Computed values

anatase TiO2 with 1 In for Ti and 1 P for Ti in 8 formula units, lowest arrangement found, stress-free, space group Cm by HSE06 on r²SCAN+rVV10 geometries (remark: not checked against measurements) → computed band gap 3.90 eV